With DFT-r2SCAN, we obtain for the (100) surface of Cs16NaLi7Ta8O32 (P1, No. 1) a surface energy of 0.24 J/m^2.
Calculations on the (100) surface of Sc2SiS (I41/amd) with DFT-r2SCAN yield a surface energy of 0.79 J/m^2.
Calculations on the (31-1) surface of Ca2Mo2C3 (C2/m, No. 12) with DFT-PBEsol yield a surface energy of 1.34 J/m^2.
Calculations on the (0001) surface of PtGa2V2Te7 (R3m, No. 160) (different surface termination) with r2SCAN+D4 yield a surface energy of 0.13 J/m^2.
With DFT-r2SCAN, we obtain for the (10-1) surface of Ca2LuTaN4 (P2/c, No. 13) a surface energy of 0.96 J/m^2.
Calculations on the (20-1) surface of ZnGa5Al6Nb3O24 (Cm, No. 8) with DFT-r2SCAN (remark: may be polar) yield a surface energy of 1.34 J/m^2.
Calculations on the (110) surface of Re2Al (I4/mmm, No. 139) with DFT-r2SCAN yield a surface energy of 2.83 J/m^2.
With DFT-r2SCAN, we obtain for the (001) surface of YTcRu (Cmcm, No. 63) a surface energy of 1.94 J/m^2.
With DFT-PBEsol, we obtain for the (110) surface of Sc2Hg2O (Fd-3m, No. 227) a surface energy of 1.01 J/m^2.
With DFT-r2SCAN, we obtain for the (0001) surface of NbBe2C2 (P-3m1) a surface energy of 1.74 J/m^2.
Calculations on the (100) surface of InAl2Sb3 (Imm2, No. 44) with r2SCAN+rVV10 yield a surface energy of 0.68 J/m^2.
With DFT-r2SCAN, we obtain for the (10-13) surface of DyGaSn (P63/mmc, No. 194) a surface energy of 0.57 J/m^2.